Calculations on Ge vacancy in antifluorite Mg2Ge (space group Fm-3m) with HSE06 (remark: further charges may be stable) yield an ε(+2/+1) − Ev of 0.48 eV, an Ec − ε(+2/+1) of 0.04 eV, an ε(+1/0) − Ev of 0.51 eV and an Ec − ε(+1/0) of 0.00 eV.
Calculations on Li2Mg(SeO3)2 (space group #147) with r2SCAN+rVV10 yield an exfoliation energy per unit area of 14.5 meV/Å^2, an energy of exfoliation of 29 meV/atom, an exfoliation energy relative to a lower-energy bulk stacking of 15.2 meV/Å^2 and a monolayer ionization energy of 5.92 eV.
Calculations on the (100) surface of TlTaS3 (space group Pnma) (ending in Tl (out of TlS) over S, half a plane of S, Ta, TlS, S (out of TlS) and Ta) with r2SCAN yield a surface energy σ of 0.3 J/m².
With r2SCAN+rVV10, we obtain for Ba6RhAu (space group C2/m) an interlayer spacing in the crystal of 6.80 Å and a shortest interlayer contact of 4.64 Å.
Calculations on the (10-10) surface of BaYZn3GaO7 (space group P63mc) (ending in half a plane of O over BaYZn, from the bulk band edges) with HSE06 yield an electron affinity χ of 2.3 eV.
With r2SCAN with HSE06 band edges, we obtain for O vacancy in Ca3TeO6 (space group P21/c) (site 4e at 0.17 0.18 0.45, in the growth that favours it most) (remark: further charges may be stable) a ΔHf (EF = E_VBM + Eg/2) of 1.69 eV.
Calculations on the (10-12) surface of CaLa2Se3 (space group #164) (terminated by CaLa2Se3 over CaLa2Se3) with r2SCAN+rVV10 yield a work function of 2.3 eV.
Calculations on the (100) surface of Tb3Cu3Sb4 (space group #220) (terminated by a half-occupied layer of Tb2Cu2 over 2 Sb, from the bulk band edges) with HSE06 (remark: 4f levels left out) yield an ionization potential of 4.1 eV.
With HSE06, we obtain for the point defect C_As in ZnSiAsP (space group #24) an ε(0/-1) − Ev of 0.04 eV and an Ec − ε(0/-1) of 1.78 eV.
With r2SCAN with HSE06 band edges, we obtain for the point defect V_Ca in aragonite (CaCO3) (in the growth regime where the defect forms most readily) (remark: further charges may be stable) an E_form at the VBM (q = -1) of 4.28 eV and an E_form at the VBM (q = -2) of 6.49 eV.
Calculations on the point defect V_Si in La3AgSiS7 (space group #173) with r2SCAN with HSE06 band edges (remark: further charges may be stable) yield a number of unpaired electrons in the +2 charge state of 0.00, a number of unpaired electrons in the +1 charge state of 1, a number of unpaired electrons in the 0 charge state of 0.00, a number of unpaired electrons in the -2 charge state of 0.00 and a number of unpaired electrons in the -4 charge state of 0.00.
Calculations on the (001) surface of FeGa2Se4 (space group #111) (terminated by a half-occupied layer of Fe over 2 Se) with r2SCAN yield an outward shift δz of outer Fe atoms with respect to mid-slab of -2.73 Å.
Calculations on the (001) surface of Sr3Rh8B6 (space group Fmmm) (ending in half a plane of Rh over Sr) with r2SCAN yield a mean tensile surface stress (τ11 + τ22)/2 of 1.1 N/m.
Calculations on KTl2PaBr8 (space group #10) with r2SCAN+rVV10 yield a formation enthalpy of -1.4 eV atom⁻¹.
With r2SCAN, we obtain for Si_Ga-Ti_Ga in beta-Ga2O3 a complex binding energy (isolated defects minus complex) for Si_Ga^{•} + Ti_Ga^{•} → (Si_Ga–Ti_Ga)^{••} of -0.26 eV and a complex binding energy (isolated defects minus complex) for Si_Ga^{•} + Ti_Ga^{×} → (Si_Ga–Ti_Ga)^{•} of 0.02 eV.
With r2SCAN, we obtain for the neutral point defect V_Ti in TiN (Ti-rich regime) an unrelaxed defect formation energy of 3.93 eV and a Δμ_tot of 0.0 μB.
Calculations on the (101) surface of BiIn3Te2 (space group #139) (terminated by Bi over In) with r2SCAN+rVV10 yield a work function of 4.5 eV.
With r2SCAN+rVV10, we obtain for BaCaNi3 (space group #156) a formation enthalpy of 0.0 eV atom⁻¹.
With HSE06, we obtain for Ga on Sn's site next to a vacancy of Sn in α-SnO (space group P4/nmm) (remark: shallow levels aren't counted) an equilibrium charge state over the whole gap of -1 e.
Calculations on the (100) surface of Cr3Pt (space group Pm-3n) (ending in half a plane of Cr over Cr2Pt) with r2SCAN yield an outward shift δz of outer Cr atoms with respect to mid-slab of 0.08 Å.
With r2SCAN+rVV10, we obtain for a randomly substituted solid solution of In0.111Ga0.889Sb (space group #216) a mixing energy of 5.7 meV/atom, an alloy interaction parameter of 0.116 eV per shared site, a density ρ of 5.61 g/cm³ and a V/V_Vegard − 1 of 0.0 %.
With r2SCAN, we obtain for the (311) surface of CmPt2 (space group #227) (terminated by Pt over Cm) a work function of 4.1 eV.
Calculations on a random alloy of BaFe1.5Ir0.5P2 (space group I4/mmm) with r2SCAN yield a mixing energy of 12.7 meV/atom, an alloy interaction parameter of 0.170 eV per shared site, a density ρ of 6.54 g/cm³ and a V/V_Vegard − 1 of -1.1 %.
Calculations on the (0001) surface of W2MoSe6 (space group P3m1) (ending in Se over W, Se, Se and Mo and, on the other side, ending in Se over W, Se and Se) with r2SCAN+rVV10 yield an average surface formation energy of 0.20 J/m², a cleavage energy of 24.5 meV/Å^2 and a mean surface stress (fxx + fyy)/2 (tension positive) of 0.0 N/m.